Calculated properties

Within r2SCAN+rVV10, UC5O6N2H2 (C2/c) is found to have a non-dispersion part of the exfoliation energy of 3.1 meV/Å². Within r2SCAN+rVV10, Hg2NpO4 (P-1) is found to have a non-dispersion part of the exfoliation energy of 21.3 meV/Å². alpha-mercurous molybdate (C2/c) was studied in r2SCAN+D4, where its non-dispersion part of the exfoliation energy equals 24.4 meV/Å².